{"formula": "SrPbTiSnO6", "sg": "Pmm2, orthorhombic", "case": "-1.5% biaxial strain in the (001) plane", "xc": "LDA", "lattice constant a [Å]": 5.474, "lattice constant b [Å]": 5.483, "lattice constant c [Å]": 4.101, "density [g/cm³]": 7.521, "mean distance to the nearest neighbour [Å]": 2.037, "shortest distance from Sr to its first shell of neighbours [Å]": 2.623}